Calculated properties

formula	system	theory	remark	result
a-SiO2 with 4.1 Si-CH3 groups/nm²	etch step (*O)3Si(CH3) + HF(g) + NH3(g) → (*O)2SiF(CH3) + *OH + NH3(g) (HF breaking the Si-O back bond, with NH3 as the proton's relay), at the silicon atom originally bound to oxygen at 1.62, 1.64 and 1.67 Å and to carbon at 1.85 Å, with the 1.62 Å bond being cleaved, 1.45 nm² slab model	r2SCAN+rVV10	this method missed its lab check on barriers; a better way to the gas may need less; may include the release of crowding strain; one patch of a glass that a learned potential made; one site of one small amorphous model	maximum energy increase from any state to any later state along the reaction path, counting desorption 0.93 eV
migration of the H atom deeper into tetragonal WSi2 at its Si-terminated (112) surface	from the most stable adsorbed state of H to its most stable absorbed state at depth ≤ 2.15 Å, at 1.2 atoms/nm²	BEEF-vdW on rescaled rev-vdW-DF2 geometries	not checked against measurements	overall activation energy (no ZPE) 2.00 eV